Simulation summary

| formula | space group | method | average volume per atom [Å³/atom] |
|---|---|---|---|
| Cs2AuBr | R-3m | DFT (r2SCAN) | 48.7 |
| KNaMgZnP2 | Pmm2 | r²SCAN+D3(BJ) | 21.4 |
| CdMgK2As2 | P-4m2, no. 115 | WC | 26.5 |
| PdMoZrHf | P4mm, no. 99 | TPSS | 18.2 |